Simulation summary

When K3TiCl6 in P2_1/c is calculated with r2SCAN+U+rVV10, the computed minimum direct band gap is 1.81 eV.
When Rb2LaYS4 in P2/m is calculated with r2SCAN+rVV10, the Rb 4p orbital occupancy per atom is 6.0, the VBM-referenced center of mass of the occupied Rb 4p partial DOS is -9.95 eV, the La 5d orbital occupancy per atom is 1.7, the La 4f orbital occupancy per atom is 0.2, the VBM-referenced center of mass of the occupied La 4f partial DOS is -0.69 eV and the Y 4d orbital occupancy per atom is 1.7.
When Cs2TlMg2Br7 in I4/mmm is calculated with r2SCAN+rVV10, the CBM effective mass is 0.47 m_e.
We ran r2SCAN on CaPdGa3 in I4mm and found that its PDOS(E_F) of calcium 3d orbitals per eV per atom of Ca is 0.32, its PDOS(E_F) of palladium 4d orbitals per eV per atom of Pd is 0.21, its PDOS(E_F) of gallium 4s orbitals per eV per atom of Ga is 0.058 and its PDOS(E_F) of gallium 4p orbitals per eV per atom of Ga is 0.35.